compound; symmetry; system; method; remark; result
the aqueous cleavage of the Sn-O bond of Sn(OH)3-OZn(OH)(H2O)2 (a cluster model of an oxide of In, Ga, Zn or Sn, such as IGZO or ITO) by OH⁻; -; 3 further explicit waters, etchant at 1 mol/L, hydrolysis; ωB97M-V/C-PCM//B3LYP-D4; "this method missed its lab check; includes the metal's uptake of water; the metal may hold too few waters; forms with a further bridge, which can be much lower, were left out"; "G(reactant complex) − G(separated reactants) at 25 °C -147.1 kJ mol⁻¹; G(TS) − ΣG(isolated reactants) for Sn–O bond cleavage at 25 °C -94.3 kJ mol⁻¹; ΔG_PC relative to isolated reactants (T = 25 °C) -122.8 kJ mol⁻¹"
the aqueous cleavage of the Si-O bond of Si(OH)3-OC2H5 (a cluster model of deposited SiO2) by F⁻; -; 3 further explicit waters, etchant at 1 mol/L, associative path; ωB97M-V/SMD//B3LYP-D4; "this method missed its lab check; the change with temperature is unreliable"; "maximum Gibbs energy rise from the reactants or any minimum to a later transition state at 80 °C 87.7 kJ mol⁻¹; lg(k/s⁻¹) per bond from Eyring theory at 80 °C and c(etchant) = 1 mol/L -0.1"
bare monoclinic HfO2(001); -; ordered monolayer of the thiol C8H18S (R-SH → RS* + H*, R = octyl, H* on a surface anion), 3.79 molecules per nm², 1 per cell; r2SCAN+rVV10 on rev-vdW-DF2 geometries; not checked against measurements; reaction energy per molecule relative to the uncoated surface and gas-phase molecules (negative = favorable) -2.41 eV
amorphous InGaZnO4; -; "In atom (bonded to 6 O; 3.66 Å from the defect) at interstitial H (charge -1; as H on metal; nearest metals Zn at 1.8 Å, In at 1.8 Å, In at 2.6 Å, In at 3.2 Å and Ga at 3.3 Å)"; r2SCAN; "not checked against measurements; a learned potential made the glass; usually not the lowest form at this charge; includes a lasting rearrangement of the glass; without the cell's charged background, about 0.2 eV higher per unit of positive charge; with the core hole its sign may differ"; "initial-state ΔBE(In 1s) vs. the In mean in the defect-free film 0.03 eV; initial-state In 1s core-level binding energy shift relative to the same atom in the defect-free structure -0.07 eV"
a-SiO2 with OH coverage of 4.1 nm⁻²; -; "C atom (in C8H20HfN2; bonded to 2 H, N and C; one of 4 alike) of the adsorbed product of the step O-H* + O-Hf(NEt2)3* → (O)2Hf(NEt2)2* + HNEt2 (earlier: Hf(NEt2)4 binds at O-H and loses NEt2 as HNEt2), coverage 0.69 per nm²"; r2SCAN ΔSCF on r2SCAN+rVV10 geometries; "not checked against measurements; one small patch, and a learned potential made the glass; the surface is metastable, as it has a lower form; the product may have lower forms"; "core-level C 1s binding-energy shift (relative to C bonded to 2 H, N and C in gaseous Hf(NEt2)4) -0.02 eV; initial-state part of the C 1s shift (relative to C bonded to 2 H, N and C in gaseous Hf(NEt2)4) 0.52 eV; final-state (screening) part of the C 1s shift (relative to C bonded to 2 H, N and C in gaseous Hf(NEt2)4) -0.54 eV"
Ta2N (tantalum heminitride); P-3m1, no. 164; randomly distributed substitutional Al on Ta sites, 6.1 per 100 lattice sites, or 9% of the Ta sites; PBEsol; -; "minimum Al–Al nearest-neighbor distance 2.73 Å; shortest Al–N distance 2.09 Å; shortest Al–Ta distance 2.79 Å; minimum N–N nearest-neighbor distance 2.82 Å; shortest N–Ta distance 2.12 Å; minimum Ta–Ta nearest-neighbor distance 2.87 Å"
3C-SiC; F-43m; Bi on Si's site; HSE06; "a further charge may be stable; this method missed its lab check"; "max. stable charge state q 1 e; minimum stable charge state 0.00 e"
otherwise H-passivated GaN(0001) slab in which one Si replaces the nearest like top-layer atom not bonded to the reactive site; -; "reaction NH3(g) + CH3* → NH2* + CH4(g) (exchange with a surface group; the molecule's H atom bonds to the surface group's C atom, and the rest of the molecule stays on the surface) at a surface Ga atom, H on three top atoms in four, a neighbouring Ga bears H, 1.05 nm² cell"; r2SCAN+rVV10; -; "zero-point vibrational energy (ZPVE) correction to the barrier height, measured from the adsorbed state -0.17 eV; zero-point correction to E_TS, with the separated reactants as the zero of energy -0.03 eV; zero-point energy correction to the adsorption energy before reaction 0.14 eV; zero-point vibrational energy (ZPVE) correction to the reaction energy between separated reactants and separated products 0.04 eV"
diamond-cubic germanium; -; substitutional N dopant, in its lowest form at each charge; HSE06; -; "formation energy change ΔE_form at the VBM for defect charge +1 and a -1.5% hydrostatic change in cell volume -176 meV; formation energy change ΔE_form at the VBM for defect charge +1 and a +1.5% hydrostatic change in cell volume 167 meV; formation energy relative to the unstrained crystal at -2% biaxial strain in the (001) plane, most stable orientation, defect charge +1, Fermi energy at the valence band edge -225 meV; formation energy relative to the unstrained crystal at +2% biaxial strain in the (001) plane, most stable orientation, defect charge +1, Fermi energy at the valence band edge 449 meV; strain-induced shift in formation energy for the lowest-energy defect orientation, uniaxial stress along [110], -1% strain, q = +1, E_F = E_VBM -8 meV; strain-induced shift in formation energy for the lowest-energy defect orientation, uniaxial stress along [110], +1% strain, q = +1, E_F = E_VBM 113 meV"
(111) face of bare copper; -; ordered monolayer of the phosphonic acid C6H7O3P (R-PO(OH)2 → RPO3* + H2, R = phenyl); BEEF-vdW on rev-vdW-DF2 geometries; "not checked against measurements; a small difference, which magnifies errors; at one density or more, includes a rearrangement of the surface; at one density or more, without spin, though the layer may be magnetic"; incremental reaction energy per added molecule (4.55 → 5.21 nm⁻², negative if exothermic) 8.4 eV
clean (111) surface of iridium; -; "surface Ir atom (bonded to 9 Ir, and to S of the adsorbate; 0.1 Å above the adsorbate-free surface's top heavy atom) beside reacted H2S (split into S (on Ir) and 2 × H (on Ir)), coverage 0.98 per nm²"; r2SCAN ΔSCF on r2SCAN+rVV10 geometries; other products may be lower; "Fermi-referenced Ir 4f7/2 XPS binding energy calibrated to a single measured peak 60.62 eV; Ir 4f7/2 BE shift from the substrate signal -0.19 eV; initial-state Ir 4f7/2 chemical shift referenced to the substrate signal -0.28 eV; Ir 4f7/2 final-state shift vs. the substrate line 0.09 eV"
rock-salt AlN with 12.5% Si substitution and 4.17% compensating cation vacancies (both per cation site); -; stress-free, one quasi-random Al40Si6N48 cell; HSE06 on r2SCAN+rVV10 geometries; the same calculation in r2SCAN+rVV10 missed its lab check; total energy relative to the wurtzite structure 308.3 meV per formula unit
CH3NH2(ads) → CH2NH2(ads) + H(ads) on CoSi2(110) with mixed Co/Si termination; -; -; optB88-vdW//rev-vdW-DF2; not checked against measurements; reaction energy for separately adsorbed reactants and products 0.12 eV
zincblende gallium monoarsenide; F-43m, no. 216; Pt dopant on a Ga site; r2SCAN with HSE06 band edges; "a charge may not be stable; a further charge may be stable"; minimum stable charge state -2 e
NbS (niobium(II) sulfide); P-6m2, no. 187; -; PBEsol; not checked against measurements; "a-axis ρ₀λ figure of merit in the constant-mean-free-path approximation 9.40 ×10⁻¹⁶ Ω m²; ρλ along the c axis at constant λ 6.08 ×10⁻¹⁶ Ω m²; orientation-averaged ρ₀λ figure of merit in the constant-mean-free-path approximation 7.95 ×10⁻¹⁶ Ω m²"
bilayer α-In2Se3 (tetrahedral sides facing each other) sliding from AcBbA BcCaB to AcBbA CaAbC stacking; -; at +1% biaxial strain, sites lettered from the bottom, anions in capitals; rev-vdW-DF2; "not checked against measurements; a layer's own planes slip at some shifts, so it may keep its form only by symmetry; sensitive to the choice of valence shells; a change to the β form may be easier than sliding"; "energy barrier for interlayer sliding 21.85 meV per unit cell; activation energy per unit area for layer sliding 1.503 meV/Å²"
amorphous Al2O3 with 7.2 OH per nm²; -; "reaction [C4H12NSi]* + Mo(PhEt)2 → [C4H12NSi]Mo(PhEt)* + PhEt (Mo(PhEt)2 = bis(ethylbenzene)molybdenum) at a full inhibitor layer of bis(dimethylamino)dimethylsilane (bound by SiMe2(NMe2)2 + H* → SiC4H12N* + C2H7N; 1.8 per nm²), less one molecule per cell,, 1.11 nm² cell"; rev-vdW-DF2//r2SCAN+rVV10; "not checked against measurements; from a constrained structure, not a true saddle; one patch of a glass that a learned potential made; the slab has a lower form"; apparent barrier (transition state vs. separated reactants) 1.86 eV
interstitial-type H defect near the boundary of non-crystalline Al2O3 on non-crystalline InGaZn4O7; -; 2.1 Å into the amorphous InGaZn4O7 from interface 2, bonded to 1 O at charge +1, bonded to 1 O at charge -1; HSE06; "one site in one model; one charge is only metastable; the glass itself may hold the carrier; includes a wider rearrangement of the stack; the H stays a proton, with its electrons on the stack's own atoms; not converged with the cell's size; its depth differs with its charge; this method missed its lab check; includes rebonding"; total mass-weighted displacement, +1/-1 17.2 amu^½ Å
Ru (elemental ruthenium); P6_3/mmc, no. 194; Ga solute atom at an Ru lattice site near the I1 SF on (0001); RPBE on r2SCAN geometries; "not checked against measurements; the reference site may not be converged"; ΔE_seg (site adjacent to the fault plane, nearest position, negative = segregation favored) -0.300 eV
Si2N2O (disilicon dinitride oxide); Cmc2_1, no. 36; defect pair of a missing N atom and a F dopant on an O site, charge -1, spin 1/2, about C1 symmetry, nucleus: Si with 1 O at 1.64 Å, 2 N at 1.74 to 1.76 Å and 1 Si at 2.52 Å, 3.6 Å from the atom with the most spin; r2SCAN on HSE06 geometries; -; atomic spin population (Voronoi partitioning) 0.093 electrons
anatase-phase TiO2 in which tin replaces 1 of the titanium atoms in 8 formula units; -; (001) film at -2% biaxial strain, space group P-42m, the ideal anatase cell's axes a ≤ b; PBEsol; the same calculation in PBEsol on the r2SCAN+rVV10 structure missed its lab check; "a-axis high-frequency permittivity ε_∞ 6.32; high-frequency dielectric constant along b 6.32; optical permittivity ε_∞ along c 5.81"
MeSH adsorbed on bare RuO2(110); -; coverage 0.85 per nm², intact; RPBE; "the slab's magnetism is unchecked; at best metastable, as a reacted form is lower in r2SCAN+rVV10"; shortest S-Ru bond length between adsorbate and surface 2.48 Å
a-In–Ga–Zn–O with cation ratio In:Ga:Zn = 5:1:3; -; Ga atom (bonded to 5 O at 1.88 to 2.01 Å), defect-free, quenched sample 3; r2SCAN with semicore states; "such values missed their lab check; a learned potential made the glass"; ⁷¹Ga quadrupole coupling constant (C_Q) -16.7 MHz
aqueous equilibrium [CoF5(H2O)]²⁻ ⇌ [CoF5(OH)]³⁻ + H⁺; -; -; r2SCAN-D4/SMD//B3LYP-D4 with no outer waters and a literature proton hydration energy; "the same calculation in ωB97M-V/SMD missed its lab check; the method's mean absolute error on like measurements is 4.0 log units; a species may have a lower form"; acid ionization constant (pK_a) at 25 °C 14.9